Calculated properties

With rev-vdW-DF2//r2SCAN+rVV10, we obtain for the reaction Fe* + 2 Cl* + NH3(g) → Fe vacancy + FeCl2(NH3)(g) at a top Fe atom (originally bonded to 5 Cl) on (10-14) facet of FeCl2 (1.50 nm² cell) (remark: not checked against measurements; includes a rearrangement of the surface; its electronic state is in doubt; the vacancy's form may be peculiar to r2SCAN+rVV10) an overall reaction energy per atom removed of 0.34 eV. Calculations on the etch reaction CdF2(s) + HI(g) → CdFI(g) + HF(g) of crystalline CdF2 (space group Fm-3m) with r2SCAN+rVV10 yield an overall reaction energy per atom removed of 2.03 eV. With RPBE//r2SCAN+rVV10, we obtain for the etch reaction ZrF4(s) + 2 NMe3(g) → ZrF4(NMe3)2(g) of crystalline ZrF4 (space group C2/c) (remark: only r2SCAN+rVV10 has a lab check's verdict) an overall reaction energy per atom removed of -0.43 eV. Calculations on the reaction Sc* + 3 F* + N2H4(g) → Sc vacancy + ScF3(N2H4)(g) at a top Sc atom (originally bonded to 5 F) on fivefold-coordinated site on ScF3(100) (1.62 nm² cell) with HSE06-D3(BJ)//r2SCAN+rVV10 (remark: not checked against measurements; includes a rearrangement of the surface; the vacancy's form may be peculiar to r2SCAN+rVV10) yield an overall reaction energy per atom removed of 4.34 eV. Calculations on the reaction Al* + 3 F* + CH3CN(g) → AlF3(CH3CN)(g) at the added Al atom (originally bonded to 5 F) on defective α-AlF3(01-12) surface with one AlF3 added as an ad-unit (1.92 nm² cell) with RPBE//r2SCAN+rVV10 (remark: not checked against measurements) yield an overall reaction energy per atom removed of 0.67 eV. Calculations on the reaction Hf* + 4 F* + 4 CH4(g) → Hf vacancy + Hf(CH3)4(g) + 4 HF(g) at a top Hf atom (originally bonded to 6 F) on HfF4(-111) (1.78 nm² cell) with RPBE//r2SCAN+rVV10 (remark: r2SCAN+rVV10 missed its lab check on which materials etch) yield an overall reaction energy per atom removed of 10.72 eV. With RPBE//r2SCAN+rVV10, we obtain for the reaction Sn* + 4 F* + 2 Si(CH3)3(OCH3)(g) → Sn vacancy + SnF2(OCH3)2(g) + 2 SiF(CH3)3(g) at a top Sn atom (originally bonded to 5 O and 1 F) on fluorinated rutile SnO2(110), with 9.3 F per nm² (1.29 nm² cell) (remark: r2SCAN+rVV10 missed its lab check on which materials etch; its electronic state is in doubt; sensitive to the slab's thickness) an overall reaction energy per atom removed of 2.02 eV. With RPBE//r2SCAN+rVV10, we obtain for the reaction Cu* + Cl* + TMEDA(g) → Cu vacancy + CuCl(TMEDA)(g) (TMEDA = tetramethylethylenediamine) at a top Cu atom (originally bonded to 3 Cl) on CuCl(110) (1.60 nm² cell) (remark: not checked against measurements; the whole slab distorted, so it may not be the real surface) an overall reaction energy per atom removed of 0.05 eV. Calculations on the reaction Zn* + 2 F* + TMEDA(g) → ZnF2(TMEDA)(g) (TMEDA = tetramethylethylenediamine) at the added Zn atom (originally bonded to 5 F) on ZnF2 (110) with one ZnF2 unit added (1.65 nm² cell) with RPBE//r2SCAN+rVV10 (remark: not checked against measurements) yield an overall reaction energy per atom removed of -0.36 eV. With rev-vdW-DF2//r2SCAN+rVV10, we obtain for the reaction Ga* + 3 F* + H2(g) → Ga vacancy + GaHF2(g) + HF(g) at a top Ga atom (originally bonded to 5 F) on fivefold-coordinated site on GaF3(01-12) (2.01 nm² cell) (remark: r2SCAN+rVV10 missed its lab check on which materials etch) an overall reaction energy per atom removed of 3.99 eV. Calculations on the reaction Co* + 2 Cl* + H2O(g) → Co vacancy + CoCl(OH)(g) + HCl(g) at a top Co atom (originally bonded to 5 Cl) on (10-14) facet of CoCl2 (1.49 nm² cell) with ωB97M-V//r2SCAN+rVV10 (remark: r2SCAN+rVV10 missed its lab check on which materials etch) yield an overall reaction energy per atom removed of 3.94 eV. Calculations on the reaction In* + 3 F* + 2 CH3SH(g) → In vacancy + InF(SCH3)2(g) + 2 HF(g) at a top In atom (originally bonded to 6 F) on InF3(01-12) (1.17 nm² cell) with RPBE//r2SCAN+rVV10 (remark: r2SCAN+rVV10 missed its lab check on which materials etch) yield an overall reaction energy per atom removed of 2.63 eV.